DFT results

According to DFT (PBEsol), Ta substituting for Si at the (112)[1-10] symmetric tilt grain boundary in C11b WSi2 (one solute atom per 0.82 nm²) (remark: not checked against measurements; the solute relaxes over 1 Å off that site) has a lowest segregation energy, referenced to a substitutional site in bulk WSi₂ (negative values favour segregation) of -2.44 eV.